DFT results

r2SCAN predicts that hexagonal BiCuYb [P63mc, No. 186] has a net magnetization of 0.00 Bohr magnetons per atom.